DFT results

- monoclinic RuPS [P21/c]: GGA-PBE density 5.98 g/cm³, energy above competing phases 4 meV/atom, cohesive energy 5.03 eV/atom; vs measured: density 6.04 g/cm³ (arsenopyrite type, 298 K, X-ray density)
- rhombohedral RbSmSe2 [R-3m]: GGA-PBE density 5.04 g/cm³, energy above competing phases -157 meV/atom
- Sr2HgGe [Fm-3m]: r²SCAN density 6.27 g/cm³, energy above competing phases 3 meV/atom, cohesive energy 2.63 eV/atom
- Mg2ZnN2 [I4/mmm]: r²SCAN density 3.97 g/cm³, energy above competing phases 14 meV/atom, cohesive energy 3.50 eV/atom
- rhombohedral Cs3KO2 [R-3m]: r²SCAN density 3.91 g/cm³, energy above competing phases 27 meV/atom, cohesive energy 2.53 eV/atom
- Ca2Mg(PO4)2·2H2O [P-1]: r2SCAN+rVV10 density 3.01 g/cm³, energy above competing phases -12 meV/atom, cohesive energy 5.18 eV/atom; vs measured: density 2.955 g/cm³ (collinsite, single crystal, calculated from X-ray cell)
- BaIn2Te4 [I422]: r²SCAN density 5.39 g/cm³, energy above competing phases 14 meV/atom, cohesive energy 3.24 eV/atom
- tetragonal Sr3FeRu2O9 [P4/mmm]: r²SCAN density 6.09 g/cm³, energy above competing phases 29 meV/atom, cohesive energy 5.35 eV/atom, states at Fermi level 0.15 per eV per atom
- triclinic AgScS2 [P1], treated as non-magnetic: r²SCAN density 4.32 g/cm³, cohesive energy 4.62 eV/atom
- Be2BO2(BO3) [Ima2]: r²SCAN density 2.61 g/cm³, cohesive energy 6.54 eV/atom
- rhombohedral Ca5B3C3N3 [R3m]: r2SCAN+rVV10 density 2.47 g/cm³, energy above competing phases 218 meV/atom, cohesive energy 5.45 eV/atom, states at Fermi level 0.34 per eV per atom
- orthorhombic CrMoBr2Cl4 [Fdd2]: r2SCAN+U+rVV10 density 3.69 g/cm³, energy above competing phases 13 meV/atom